[HSE06 on r2SCAN geometries] amorphous InGaZnO₄ (a-InGaZnO₄), O atom (bonded to 2 In, 1 Ga and 1 Zn; 3.01 Å from the defect) at an O vacancy holding two H (charge 0; as two H on metals; the missing O was bonded to 2 In, 1 Ga and 1 Zn; nearest metals Ga at 2.1 Å, In at 2.2 Å, Zn at 2.3 Å, In at 2.5 Å and Zn at 3.2 Å) (remark: such values missed their lab check; a learned potential made the glass; the sign means little, as η is near 1): quadrupole coupling C_Q of ¹⁷O = -1.77 MHz